Computed values

Calculations on ZrTi3N4 (Pm-3m) with r2SCAN yield a Zr RMS displacement per axis at 0 K of 0.030 Å, a Ti RMS displacement per axis at 0 K of 0.042 Å and a N RMS displacement per axis at 0 K of 0.051 Å.